Q: What does LDA give for tetragonal Ca2 O6 Pb1 Zr1 in P4/mmm (remark: without LO-TO splitting)?
A: The highest Γ-point phonon frequency is 842 cm^-1.

Task: estimate the PBEsol result for rhombohedral Cl1 H1 Li2 in R-3m (under uniaxial strain of +3% in the [1-100] direction, other dimensions fixed) (remark: without LO-TO splitting).
Answer: highest Γ-point phonon frequency 730 cm^-1

Task: estimate the r2SCAN result for AgIn in C2/m (+3% biaxial strain in the (001) plane) (remark: without LO-TO splitting).
Answer: highest Γ-point phonon frequency 156 cm^-1

Q: What does PBE give for hexagonal Au1 Li1 in P6_3/mmc (keeping the AuSn lattice) (remark: without LO-TO splitting)?
A: The highest Γ-point phonon frequency is 229 cm^-1.